First-principles data

[transition-state theory on optB88-vdW//r²SCAN+rVV10 (no better than guessing on published processes)] uncovered Mo(110) compared with hydroxyl-covered monoclinic ZrO₂(1̄11), bridging OH density 4.5 nm⁻², initial uptake of MoCl5 after the inhibitor bis(dimethylamino)dimethylsilane (100 Pa; a full layer wherever it stays), precursor pressure at the surface 10 Pa (remark: r2SCAN+rVV10 missed its lab check on sticking probabilities; first steps on ideal surfaces, not a film's selectivity; this approach missed its lab check on selectivity; uptake on Mo(110) is rough): log10 of the ratio of the uptake rate on Mo(110) to that on ZrO₂ at 250 °C = 32.8